Simulation summary

Compound; Space group; Theory; Volume per atom [Å³ per atom]
antiperovskite PtCr3N; -; HSE06; 10.9
Na3Fr2Cl5; C2/m; PET-MAD-S 1.6 (machine-learned potential); 31.2